Within r2SCAN, GaSn₂Sr₃ (Pnma) is found to have an energy of formation of -0.68 eV/atom.
Ag₃AlPd₄ (I4/mmm) was studied in r2SCAN, where its energy of formation equals -0.33 eV/atom.
Within r²SCAN+rVV10, C16H18O3 (P21) is found to have an energy of formation of -0.19 eV/atom.
Ca2ScInO (P4/mmm) was studied in r2SCAN, where its energy of formation equals -1.55 eV/atom.